{"compound": "melt-quenched amorphous InGaZnO4 (quench rate 3 K/ps)", "system": "Ga atom (neighbours O at 1.74, 1.76 and 1.78 Å; nearest metal Ga at 3.07 Å; 2.49 Å from the defect) at an O vacancy (charge +2; the missing O was bonded to 1 In, 1 Ga and 1 Zn; nearest metals Zn at 2.2 Å, Ga at 2.5 Å, In at 2.7 Å, Ga at 3.2 Å and In at 3.4 Å)", "method": "LAK on r2SCAN geometries", "remark": "such values missed their lab check; a learned potential made the glass", "gallium-71 quadrupolar coupling C_Q [MHz]": 65.8, "EFG tensor asymmetry": 0.21}